Calculated properties

When ordered W$_{0.5}$Mo$_{0.5}$O$_3$ (R3m, #160) is calculated with MACE-MPA-0 (machine-learned potential), the single-crystal elastic constant C44 is 30.61 GPa, the ν$_{VRH}$ is 0.341, the longitudinal sound velocity v$_l$ (polycrystalline) is 5.644 km/s, the v$_t$ (polycrystal) is 2.774 km/s and the Θ$_D$ (elastic) is 379.1 K.

When YSi$_2$TaS$_8$ (I-4m2, #119) is calculated with r²SCAN, the formation enthalpy is -1.05 eV atom⁻¹.